r²SCAN+D3(BJ) run on AlCl3 (C2/m), sheet, 2 layers finished: VBM depth below vacuum = 8.20 eV
DFT (PBEsol) run on monoclinic HfO₄Ti (C2, No. 5), (100) surface plane, 9.7 Å thin film finished: VBM depth below vacuum = 7.69 eV
PBE+D3(BJ) run on tetragonal GaIn₂P₃ (I4̄m2, No. 119), (100) surface plane, 8.2 Å thin film finished: VBM depth below vacuum = 5.22 eV
DFT-LDA run on hexagonal MoSeTe (P6₃mc, No. 186), nanosheet, 3 layers thick (remark: doubtful) finished: VBM depth below vacuum = 5.69 eV
HSE06 hybrid DFT run on α-quartz O₂Si, (0001) surface plane, 5.5 Å thin film finished: VBM depth below vacuum = 9.49 eV; vs measured: O2Si (amorphous): ionisation energy 9.4 eV
DFT-LDA run on rhombohedral Bi₂GeTe₄ (R3̄m, No. 166), nanosheet, 2 layers thick finished: VBM depth below vacuum = 5.09 eV
DFT (PBE) run on orthorhombic Pb₂Se₂SnTe (Imm2, No. 44), (010) surface plane, 12.4 Å thin film finished: VBM depth below vacuum = 4.19 eV
HSE06 hybrid DFT run on Ga₂SSe, neutral S-on-Se antisite in a sheet, 32-atom simulation cell finished: VBM depth below vacuum = 6.51 eV
DFT (PBE) run on α-cristobalite-like CO₂, (001) surface plane, 4.2 Å thin film finished: VBM depth below vacuum = 9.01 eV
DFT (PBEsol) run on rhombohedral GeSiSn₂ (R3m, No. 160), (112̄0) surface plane, H-passivated thin film, t = 4.3 Å finished: VBM depth below vacuum = 5.00 eV
DFT-LDA run on scheelite-type INaO₄, (001) surface plane, 8.5 Å thin film finished: VBM depth below vacuum = 8.51 eV
DFT-LDA run on SC16 AsGa (Pa3̄, No. 205), (110) surface plane, 4.9 Å thin film (remark: doubtful: the cells may differ in a second way, such as a distortion that only some of them made, so their differences needn't come from the stated change) finished: VBM depth below vacuum = 5.21 eV; vs measured: AsGa (F-43m): ionisation energy 5.47 eV ((110) face, 300 K, photoelectric threshold)
HSE06@PBE run on hexagonal TeZn (P6₄22, No. 181), (101̄0) surface plane, 6.2 Å thin film finished: VBM depth below vacuum = 5.11 eV; vs measured: TeZn (phase not stated): ionisation energy 5.76 eV (photothreshold)
HSE06+D3(BJ) run on monoclinic Bi₃SbSeTe₅ (Cm, No. 8), (010) surface plane, 8.6 Å thin film finished: VBM depth below vacuum = 5.47 eV
DFT-LDA run on Ga3Te2Se, sheet (remark: doubtful) finished: VBM depth below vacuum = 5.43 eV
r2SCAN meta-GGA run on SnSb2Te4 (R-3m), sheet, 2 layers finished: VBM depth below vacuum = 4.78 eV
DFT (PBE) run on AuInTe2 (P3m1), (11-20) surface, 9.3 Å film finished: VBM depth below vacuum = 5.06 eV
HSE06@PBE run on O₂Zr, film, in (101) orientation,, ca. 15 Å thick, outermost oxygen exchanged for selenium finished: VBM depth below vacuum = 6.37 eV
DFT (PBEsol) run on Al3GaP4 (Cm), (010) surface, 9.6 Å film finished: VBM depth below vacuum = 5.72 eV
DFT-LDA run on trigonal BrIPb (P3m1, No. 156), nanosheet, 4 layers thick (remark: doubtful) finished: VBM depth below vacuum = 6.81 eV
HSE06@PBE run on orthorhombic MgTe₃Zn₂ (Imm2, No. 44), (100) surface plane, 10.9 Å thin film finished: VBM depth below vacuum = 5.84 eV
DFT-LDA run on monoclinic S₈Sn₂TiZr (P2, No. 3), nanosheet, 2 layers thick finished: VBM depth below vacuum = 6.67 eV
DFT-LDA run on tetragonal BeO₂Zn (I4̄2d, No. 122), (110) surface plane, 9.0 Å thin film finished: VBM depth below vacuum = 6.73 eV
PBE+D3 run on α-quartz GeO₂, (0001) surface plane, 9.5 Å thin film finished: VBM depth below vacuum = 8.18 eV